{"formula": "(101) surface of α-cristobalite SiO2 with 4.9 Q³ silanols/nm²", "case": "band of the antisymmetric Si-O stretch of O bonded to C and Si (mixed with the O-C stretch of CH3 bonded to O; 2 modes per cell) at the reacting site after the step O-H* + Si(nPr)(OMe)3 → O-Si(OMe)3* + C3H8, 1.6 nm² cell", "xc": "r²SCAN+rVV10", "remark": "the product may have lower forms", "⟨d⟩ of the stretching bonds [Å]": 1.623, "longitudinal Cartesian force constant between the bonded atoms [eV/Å²]": 26.0, "band composition (share of the assigned motion) [%]": 50}